Computed values

Task: estimate the DFT-r2SCAN result for Y11ThTa3TcO28 in P1.
Answer: bulk modulus K 149 GPa

Task: estimate the DFT-r2SCAN result for Mg5Sc2O8 in Immm.
Answer: bulk modulus K 148 GPa